Simulation summary

When (H3O)H2SO4(HSO4)·H2O [P1] is calculated with r2SCAN, the energy of formation is -1.2 eV/atom.

We ran r2SCAN on GeMn2Ru [F-43m] and found that its energy of formation is -0.2 eV/atom.

When ClHHg [P4/nmm] is calculated with r2SCAN+D4, the energy of formation is -0.4 eV/atom.

When LiLuS2 [I41/amd] is calculated with r2SCAN+rVV10, the energy of formation is -2.1 eV/atom.

When H6Mn2Sr [Imma] is calculated with r2SCAN, the energy of formation is -0.3 eV/atom.

When H3Ti4 [P-4m2] is calculated with r2SCAN, the energy of formation is -0.3 eV/atom.

We ran r2SCAN+U on Ba2MnO5Tl [Ima2] and found that its energy of formation is -2.2 eV/atom.

Measurements on B2O3 (phase not stated) find a formation enthalpy of -1273 kJ/mol (298 K). We ran r2SCAN on B2O3 [R3m] and found that its energy of formation is -2.5 eV/atom.